{"compound": "hexagonal GaN", "system": "Cd-In pair (CdGa–InGa), charge +1, spin 1, about C1 symmetry, nucleus: Ga with 4 N at 1.94 Å, 3.9 Å from the atom with the most spin", "method": "r2SCAN on HSE06 geometries", "remark": "the isotropic part lacks core polarization; in a test radical the isotropic part was over 25% off the all-electron value", "isotropic ⁶⁹Ga hyperfine coupling a [MHz]": -34.6, "axial ⁶⁹Ga hyperfine coupling b (A∥ = a + 2b) [MHz]": 0.87}